Simulation summary

Formula, Space group, Case, Method, Ionization energy [eV]
NaSnF2Br (010), "P2_1/m, No. 11", slab thickness = 8.1 Å, GGA-PBEsol, 5.63